compound, symmetry, theory, calculated band gap [eV], measured
zinc-blende BP, F-43m, DFT-HSE06, 2.10, band gap = 2.1 eV
La3YAg4Te8, P1, HISS, 1.71, -
Y6SbO12, "R-3, No. 148", DFT (LDA), 0.00, -
CuAu5 intermetallic, "Cmmm, No. 65", DFT-HSE06, 0.00, -